First-principles data

- α-quartz SiO2, C_i defect, charge +2, atom: O with 1 C at 1.28 Å and 1 Si at 1.73 Å, 1.3 Å from the defect: r²SCAN ΔSCF (remark: such values missed their lab check; metastable, as the same atoms form a lower defect) O 1s core-level binding energy shift from the defect-free crystal 3.76 eV, O 1s initial-state CLS vs. defect-free bulk 4.17 eV, screening contribution to the O 1s binding-energy shift with respect to the pristine crystal -0.41 eV
- a-InGaZnO4 with OH coverage of 6.9 nm⁻², surface Ga atom (bonded to 4 O, and to S of the adsorbate; 2.4 Å below the adsorbate-free surface's top heavy atom) beside intact adsorbed EtSH, coverage 0.86 per nm²: PBEsol ΔSCF on r²SCAN+rVV10 geometries (remark: its lab check passed, but had no case like this; one small patch, and a learned potential made the glass; the surface is metastable, as it has a lower form; its calibration, in a metal, may not carry over) Ga 2p3/2 BE (vs. E_vac of the adsorbate-free surface, one-point calibration to experiment) 1121.95 eV